{"formula": "BaAuSn3 (100)", "sg": "I4mm, #107", "case": "7.5 Å slab", "xc": "DFT-HSE06", "remark": "doubtful", "mean density of states in a window of roughly ±0.2 eV centred on EF [states/eV per atom]": 0.438}
{"formula": "YCuSi", "sg": "P6_3/mmc, #194", "case": "neutral vacancy on the Y sublattice, cell size N_atoms = 24", "xc": "DFT-PBEsol", "mean density of states in a window of roughly ±0.4 eV centred on EF [states/eV per atom]": 0.504}
{"formula": "Ag2HgGeTe4", "sg": "I-42m", "case": "(100) surface, 12.7 Å film", "xc": "DFT-HSE06", "calculated electronic band gap [eV]": 1.24}
{"formula": "CeRuSn", "sg": "C2/m, #12", "xc": "N12", "mean density of states in a window of roughly ±0.2 eV centred on EF [states/eV per atom]": 1.971}